{"formula": "Sr2Ag3Zn4Ga", "sg": "P-4m2, no. 115", "xc": "r2SCAN", "mean atoms-in-molecules (AIM) charge on Sr [e]": 1.41, "mean atoms-in-molecules (AIM) charge on Ag [e]": -0.68, "mean atoms-in-molecules (AIM) charge on Zn [e]": -0.11, "mean atoms-in-molecules (AIM) charge on Ga [e]": -0.35}
{"formula": "Y2Ag3Si", "sg": "Fmmm, no. 69", "xc": "r2SCAN", "mean atoms-in-molecules (AIM) charge on Y [e]": 1.73, "mean atoms-in-molecules (AIM) charge on Ag [e]": -0.86, "mean atoms-in-molecules (AIM) charge on Si [e]": -0.87}
{"formula": "Ba2Rh2Sb", "sg": "C2/c", "xc": "r2SCAN+rVV10", "mean atoms-in-molecules (AIM) charge on Ba [e]": 1.13, "mean atoms-in-molecules (AIM) charge on Rh [e]": -0.94, "mean atoms-in-molecules (AIM) charge on Sb [e]": -0.39}
{"formula": "CH7F5N4Zr", "sg": "Pnma, no. 62", "xc": "r2SCAN+rVV10", "mean atoms-in-molecules (AIM) charge on Zr [e]": 2.87, "mean atoms-in-molecules (AIM) charge on C [e]": 1.85, "mean atoms-in-molecules (AIM) charge on N [e]": -1.06, "mean atoms-in-molecules (AIM) charge on H [e]": 0.47, "mean atoms-in-molecules (AIM) charge on F [e]": -0.76}